Simulation summary

AlIrVLi in F-43m, No. 216 | RPA@r2SCAN | heat of formation: -0.62 eV/atom
AgAuTl2Te8 in P-1 | DFT-LDA (remark: doubtful: it includes the strain energy of another functional's geometry) | heat of formation: -0.02 eV/atom